[DFT (PBE)] indium monoantimonide (InSb), thin (100)-oriented layer, ~8 Å thick, outermost Sb replaced by Bi: E_vac − E_F = 4.28 eV